Simulation summary

We ran r²SCAN+rVV10 on the (010) surface of Ta3BSe (Cmcm) and found that its γ_surf is 0.26 J/m².
We ran r²SCAN+rVV10 on the (001) surface of Sr2RuSi (P4/nmm) and found that its γ_surf is 0.37 J/m².
When the K₃Bi₄Te₈(101̄1) surface (R3̄m) is calculated with r2SCAN meta-GGA, the γ_surf is 0.30 J/m².
We ran r²SCAN+rVV10 on the SrLaGa(0 1 0) surface (Cmcm) and found that its γ_surf is 0.39 J/m².
When the spinel Y₂CdSe₄(1 0 0) surface is calculated with r²SCAN+rVV10, the γ_surf is 0.69 J/m².
We ran DFT (PBE) on the PaB₂(101̄1) surface (P6/mmm) and found that its γ_surf is 2.30 J/m².
When the LaIr₅(101̄0) surface (P6/mmm) is calculated with r²SCAN+rVV10, the γ_surf is 2.08 J/m².
When the (10-11) surface of Mg3Ti2O5 (P-3m1) is calculated with r2SCAN meta-GGA (remark: may be polar), the γ_surf is 1.58 J/m².